First-principles data

Crystal & Case & Theory & Remark & Equilibrium charge state for any Fermi level position in the Si gap [e] \\
\hline
interstitial O near the interface of HfSiO4 on Si(001) & 7.8 Å into the Si from interface 2, the lower (001) face of Si against HfSiO4, bonded to 2 Si at charge 0 & HISS & one site in one model; shallow levels aren't counted & 0.00 \\
oxygen vacancy near the SiO$_{2}$/Si(001) interface & a-SiO$_{2}$ side of interface 1, d = 5.3 Å & r2SCAN meta-GGA & one site in one model; shallow levels aren't counted & 0.00 \\